Calculated properties

According to r2SCAN+rVV10, Sc₂VTe₅ (R3̄m) has an E_f of -0.97 eV atom⁻¹.
At the r2SCAN+rVV10 level, BaAgCl₄ (Cmc2₁) shows an E_f of -1.76 eV atom⁻¹.